Calculated properties

Crystal	Symmetry	Case	Method	Remark	Result
trigonal MgCd7Se4Te4	#156	neutral Se-on-Te antisite (Se_Te) (site 1 of 4), 48-atom cell, from the pure elements	LDA	doubtful: it includes the strain energy of another functional's geometry	defect formation energy -0.2 eV
orthorhombic MnAl2	#70	(010) face, 3.9 Å film	LDA	-	net moment 0.9 μB/atom